Simulation summary

surface-hydroxylated bixbyite Y2O3(111) (3.1 × 10¹⁴ bridging OH/cm²) after HF uptake of 2.1 × 10¹⁴ cm⁻², 1.94 nm² surface cell by r²SCAN+rVV10 (remark: from a provisional projection) → ICOHP_avg(F–Y) for introduced F bound to 4 Y (the highest of them more than 0.6 Å above that F) -2.27 eV, avg. F-Y ICOBI bond order (added F bonded to 4 Y, ≥1 of them over 0.6 Å above it) 0.22